Calculated properties

Within GGA-PBEsol, Pb3Cd2Se2Te3 (Immm, No. 71) is found to have a volume of 29.0 Å³ per atom.
BeZnTe2 (Pm, No. 6) (50% unlike-species pairs, Pm ordering) was studied in GGA-PBEsol, where its volume equals 24.8 Å³ per atom.
BaSrAu2S2Br2 (P4mm) was studied in PET-MAD-S 1.6 (machine-learned potential), where its volume equals 27.5 Å³ per atom.
Rh4P4Se3S (R3) was studied in r2SCAN meta-GGA, where its volume equals 16.1 Å³ per atom.